DFT results

| formula | system | functional | remark | net growth per cycle (GPC) of Ru at 100 °C [atoms/nm²] | net growth per cycle (GPC) of Ru at 200 °C [atoms/nm²] | net growth per cycle (GPC) of Ru at 300 °C [atoms/nm²] |
|---|---|---|---|---|---|---|
| CpRu(CO)2CH3/(CH3)2NNH2 thermal ALD process for Ru on Ru(0001) | doses: 10 Pa for 2 s then 100 Pa for 10 s, with 5 s purges | a mean-field microkinetic model on optB88-vdW//rev-vdW-DF2 (worse than guessing on published processes) | this model missed its lab check; the model has no sink for the precursor's carbon, so any that stays limits growth; no growth of Ru, with solid C favoured; that may be false, as this functional puts deposition too far uphill | 0.00 | 0.00 | 0.00 |